Calculated properties

According to G0W0@ωB97X-D3(BJ)//ωB97X-D3(BJ), gaseous TaCl3I (name: trichloroiodotantalum) (remark: not checked against measurements) has an ionisation energy of occupied level 1, counted from the highest, degenerate levels grouped of 7.3 eV, an ionisation energy of occupied level 2, counted from the highest, degenerate levels grouped of 10.4 eV, an ionisation energy of occupied level 3, counted from the highest, degenerate levels grouped of 10.7 eV, an ionisation energy of occupied level 4, counted from the highest, degenerate levels grouped of 11.8 eV, an ionisation energy of occupied level 5, counted from the highest, degenerate levels grouped of 12.0 eV and an ionisation energy of occupied level 6, counted from the highest, degenerate levels grouped of 12.5 eV.
At the G0W0@ωB97X-D3(BJ)//ωB97X-D3(BJ) level, gaseous SFBr (name: bromofluorosulfur) shows an ionisation energy of occupied level 1, counted from the highest, degenerate levels grouped of 9.7 eV, an ionisation energy of occupied level 2, counted from the highest, degenerate levels grouped of 11.9 eV, an ionisation energy of occupied level 3, counted from the highest, degenerate levels grouped of 12.6 eV, an ionisation energy of occupied level 4, counted from the highest, degenerate levels grouped of 13.3 eV, an ionisation energy of occupied level 5, counted from the highest, degenerate levels grouped of 16.9 eV and an ionisation energy of occupied level 6, counted from the highest, degenerate levels grouped of 17.4 eV.